Calculated properties

crystal & case & functional & remark & result \\
\hline
Ru(0001)/a-HfO$_{2}$/Ru(0001) & Ru atom (bonded to 1 O at 2.42 Å and 9 Ru at 2.56 to 2.84 Å; in the electrode's outer plane) in a stack & PBEsol ΔSCF on r2SCAN geometries & atoms' shifts narrowly missed their lab check; one small model of the interface; the stack has a lower, rebuilt form & Ru 3d binding energy relative to gas-phase RuO$_{4}$ (solid referenced to the Fermi level, gas to the vacuum level) -14.93 eV; Ru 3d CLS vs. mean BE inside the electrode -0.35 eV; initial-state (IS) term of the Ru 3d core-level shift (CLS) with the mean line inside the electrode set to zero -0.23 eV; final-state contribution to the Ru 3d core-level shift relative to the mean line inside the electrode -0.12 eV \\
amorphous SiO$_{2}$ film with Ru(0001) top and bottom electrodes and 1.1 × 10¹⁴ cm⁻² of extra oxygen & Ru atom (bonded to 1 Si at 2.34 Å and 9 Ru at 2.54 to 2.74 Å; in the electrode's outer plane) in a stack & LAK ΔSCF on r2SCAN geometries & atoms' shifts narrowly missed their lab check; one small model of the interface & Ru 3d binding energy relative to gas-phase RuO$_{4}$ (solid referenced to the Fermi level, gas to the vacuum level) -15.58 eV; Ru 3d CLS vs. mean BE inside the electrode -0.36 eV \\